Computed values

hexagonal TiMn$_{6}$Ge$_{6}$ in No. 191; DFT (r2SCAN); Ti 3d partial density of states at the Fermi level per eV per Ti atom: 0.94; Mn 3d partial density of states at the Fermi level per eV per Mn atom: 0.33; Ge 4s partial density of states at the Fermi level per eV per Ge atom: 0.018; Ge 4p partial density of states at the Fermi level per eV per Ge atom: 0.13
hexagonal Zr$_{3}$In$_{3}$Al$_{2}$ in No. 189; DFT (r2SCAN); Zr 4d partial density of states at the Fermi level per eV per Zr atom: 0.95; In 5s partial density of states at the Fermi level per eV per In atom: 0.013; In 5p partial density of states at the Fermi level per eV per In atom: 0.11; Al 3p partial density of states at the Fermi level per eV per Al atom: 0.14
monoclinic Hf$_{6}$GeAs$_{3}$P$_{2}$ in No. 12; DFT (r2SCAN); Hf 5d partial density of states at the Fermi level per eV per Hf atom: 0.57; Ge 4s partial density of states at the Fermi level per eV per Ge atom: 0.007; Ge 4p partial density of states at the Fermi level per eV per Ge atom: 0.090; As 4s partial density of states at the Fermi level per eV per As atom: 0.008; As 4p partial density of states at the Fermi level per eV per As atom: 0.11; P 3p partial density of states at the Fermi level per eV per P atom: 0.062
tetragonal CaLaY$_{2}$Ru in No. 123; DFT (r2SCAN); Ca 3d partial density of states at the Fermi level per eV per Ca atom: 0.40; La 5d partial density of states at the Fermi level per eV per La atom: 0.97; La 4f partial density of states at the Fermi level per eV per La atom: 0.11; Y 4d partial density of states at the Fermi level per eV per Y atom: 0.63; Ru 4d partial density of states at the Fermi level per eV per Ru atom: 0.25
tetragonal YPd$_{4}$As$_{2}$ in No. 136; DFT (r2SCAN); Y 4d partial density of states at the Fermi level per eV per Y atom: 0.50; Pd 4d partial density of states at the Fermi level per eV per Pd atom: 0.38; As 4s partial density of states at the Fermi level per eV per As atom: 0.035; As 4p partial density of states at the Fermi level per eV per As atom: 0.48
sigma-V$_{2}$Co; DFT (r2SCAN); V 3d partial density of states at the Fermi level per eV per V atom: 0.92; Co 3d partial density of states at the Fermi level per eV per Co atom: 0.76
CaMn2Ge2 in I4/mmm; DFT (r2SCAN); Ca 3d partial density of states at the Fermi level per eV per Ca atom: 0.12; Mn 3d partial density of states at the Fermi level per eV per Mn atom: 0.34; Ge 4s partial density of states at the Fermi level per eV per Ge atom: 0.016; Ge 4p partial density of states at the Fermi level per eV per Ge atom: 0.13
AgAu3Al2 in C2/m; DFT (r2SCAN); Ag 4d partial density of states at the Fermi level per eV per Ag atom: 0.069; Au 5d partial density of states at the Fermi level per eV per Au atom: 0.064; Al 3p partial density of states at the Fermi level per eV per Al atom: 0.31